Simulation summary

cubic Ru11Si5 (Pm-3m, cubic), on the lattice of Fe11Si5 by DFT (PBEsol) -> bulk modulus K 705 GPa
rhombohedral Cu2NbVO6 (R3, rhombohedral), -4.5% uniaxial strain along [0001] by DFT (PBEsol) -> V/N 10 Å³ per atom
monoclinic AgSn2Sb (P2/m, monoclinic), P2/m order with 67% unlike pairs by DFT (r2SCAN) -> crystallographic density Dx 7.310 g/cm^3, nearest-neighbor distance averaged over all atoms 2.973 Å
orthorhombic Ag5Al4 (Immm, orthorhombic), +2.4% biaxial strain in the (010) plane, other dimensions held by LAK -> DOS near EF (about ±0.2 eV) 0.353 states/eV per atom
CeFeGa2 (Cmcm) by optB86b-vdW (remark: doubtful: it includes the strain energy of another functional's geometry) -> formation energy from the elements -0.4 eV atom⁻¹
AgScPt2Ga2 (P-3m1) by r²SCAN-L -> V/N 17 Å³ per atom
trigonal CuZnO2 (P3m1, trigonal), -2% uniaxial strain along [1-100] by r²SCAN+rVV10 -> DOS near EF (about ±0.2 eV) 0.654 states/eV per atom, average electron speed at the Fermi level 2.237 10⁵ m/s
MoPt3Cu2 (P4/mmm), -1% biaxial strain in the (001) plane by DFT (r2SCAN) -> lattice parameter a 2.740 Å, lattice parameter c 11.15 Å, crystallographic density Dx 16.03 g/cm^3, nearest-neighbor distance averaged over all atoms 2.665 Å, minimum first-shell coordination distance d_min of Cu 2.625 Å, first-shell Cu bond distance (max.) 2.740 Å
hexagonal TiIr3SiGe (P-6m2, hexagonal), on the lattice of TiNi3SiGe by DFT (r2SCAN) -> DOS near EF (about ±0.2 eV) 0.758 states/eV per atom
hexagonal N (P6_3/mmc, hexagonal) by r²SCAN+D3(BJ) -> median optical excitation energy 12.01 eV
PbCdSnSe3 (Imm2) by DFT (PBEsol) -> V/N 26 Å³ per atom
cubic Ti2Cu (Fd-3m, cubic) by DFT (PBEsol) -> theoretical VBM–CBM gap 0.0 eV
WO2 (Pbcn) by SCAN+rVV10 -> R(589 nm) 25.81 %, refractive index at 589 nm 2.511, k at 589 nm 1.101, refractive index at 193 nm 1.849, k at 193 nm 1.116
orthorhombic YLu3Cu4C4 (Pmm2, orthorhombic) by SevenNet-l3i5 (machine-learned potential) -> V/N 15 Å³ per atom
tetragonal Hf3TiO8 (P-4m2, tetragonal), on the lattice of Hf3ZrO8 by DFT (r2SCAN) -> harmonic average of the effective mass of holes over crystal directions 1.516 m₀
rhombohedral Zr2GaB (R-3m, rhombohedral) by DFT (PBEsol) -> formation energy from the elements -0.5 eV atom⁻¹